Computed values

AgCuCoSn (F-43m, No. 216) by PBEsol → formation energy from the elements 0.17 eV/atom